Mo3O2S4 (Cm, monoclinic) by r2SCAN → magnetization M 0.00 μB/atom